Q: What does PET-MAD-S 1.6 (machine-learned potential) give for the (100) facet of epsilon-Ti2N (film thickness 5.0 Å)?
A: The surface energy per unit area is 2.83 J/m2.

Task: estimate the PBE result for the (11-20) facet of Co2AlSi2 [P-3m1] (film thickness 7.8 Å) (remark: doubtful: it includes the strain energy of another functional's geometry).
Answer: surface energy per unit area 1.71 J/m2

Q: What does PET-OMAD-S (machine-learned potential) give for the (010) facet of ordered Sb2Se0.5Te2.5 [C2/m] (film thickness 8.5 Å)?
A: The surface energy per unit area is 0.34 J/m2.

Task: estimate the LDA result for the (010) facet of MoPt2-type VPt2 (film thickness 3.8 Å) (remark: doubtful: it includes the strain energy of another functional's geometry).
Answer: surface energy per unit area 3.11 J/m2

Q: What does PBEsol give for the (001) surface of HfVSe4 [P21/c] (6.0 Å film)?
A: The surface energy per unit area is 0.61 J/m2.

Task: estimate the PET-MAD-S 1.6+D3(BJ) (machine-learned potential) result for the (100) facet of TiO2-II [Pbcn] (film thickness 4.6 Å).
Answer: surface energy per unit area 1.64 J/m2
Measurements on TiO2 (rutile, P42/mnm) find a mean surface energy of 2.2 J/m² (calorimetry).

Task: estimate the r2SCAN result for the (001) surface of fcc La [Fm-3m] (15.4 Å film).
Answer: surface energy per unit area 0.73 J/m2

Q: What does r2SCAN give for the (110) facet of cubic double perovskite Ba2CaMoO6 (film thickness 6.0 Å) (remark: doubtful: it includes the strain energy of another functional's geometry)?
A: The surface energy per unit area is 0.96 J/m2.

Q: What does PBE give for the (010) facet of NbMnP [Pnma] (film thickness 5.4 Å)?
A: The surface energy per unit area is 2.45 J/m2.

Task: estimate the PET-MAD-S 1.6 (machine-learned potential) result for the (11-20) facet of InAlNSb [R3m] (film thickness 7.7 Å).
Answer: surface energy per unit area 0.32 J/m2

Q: What does PBEsol give for the (100) facet of Ga2AlP2As [I-4m2] (film thickness 7.8 Å)?
A: The surface energy per unit area is 0.84 J/m2.

Q: What does SevenNet-l3i5 (machine-learned potential) give for the (010) facet of monoclinic ZrO2 (film thickness 7.9 Å)?
A: The surface energy per unit area is 2.00 J/m2.
In experiments on ZrO2 (monoclinic, P21/c), the mean surface energy is 1.9 J/m² (surface enthalpy, derived from calorimetric data).

Task: estimate the PBE+D3 result for the (010) surface of Li2Ga2Se3S [Cm] (7.9 Å film) (remark: doubtful: it includes the strain energy of another functional's geometry).
Answer: surface energy per unit area 0.36 J/m2

Task: estimate the PBEsol result for the (11-20) facet of 3R-AgGaO2 (film thickness 7.5 Å).
Answer: surface energy per unit area 1.07 J/m2

Q: What does PBEsol give for the (001) facet of VO2(R) (film thickness 4.1 Å) (remark: doubtful: it includes the strain energy of another functional's geometry)?
A: The surface energy per unit area is 1.72 J/m2.

Q: What does MACE-MPA-0 (machine-learned potential) give for the (0001) facet of quartz-type GeO2 (film thickness 5.7 Å)?
A: The surface energy per unit area is 1.52 J/m2.